First-principles data

Formula  Symmetry  Case  experiment  Method  Calculated bandgap energy [eV]
Mn4AuC2As  #187  (11-20) face, 4.4 Å film  -  HSE12s  0.0
CaCuBi  #129  (001) face, 13.8 Å film  -  PBEsol  0.0
SnPtS2Se2  C2/m  sheet, 2 layers  -  r2SCAN+D3(BJ)  0.9
4H-silicon carbide  #186  -  band gap = 3.3 eV (4H, indirect)  HSE06  3.2